DFT results

crystal & space group & system & theory & result & measured \\
\hline
tetragonal In₂Al₃As₄Sb & I4̄m2 & Vac_As⁰ defect (site 1 of 2), 30-atom cell & r2SCAN meta-GGA & mean outward NN displacement Δr around the defect -0.140 angstrom; max. displacement of host atoms 0.853 angstrom & - \\
B20 cobalt monosilicide & P2₁3 & - & r2SCAN meta-GGA & a 4.383 angstrom; density 6.864 g/cc; avg. NN distance r_NN 2.293 angstrom; average distance from Si to its 13 nearest neighbors 2.516 angstrom & a = 4.447 Å (FeSi type (B20), X-ray diffraction), density = 6.6 g/cm³ (cubic) \\
tetragonal Ta₃B₂ & P4/mbm & W_Ta defect (12-fold site), 1 in 18 & HSE06 hybrid DFT & density of states within about 0.4 eV of the Fermi energy 0.199 states/eV per atom & - \\
Pt4Ag & - & (101) film, about 10 Å thick ({531} on the underlying cubic axes), with Pd for the outermost Pt & HISS & density of states within about 0.2 eV of the Fermi energy 0.654 states/eV per atom & - \\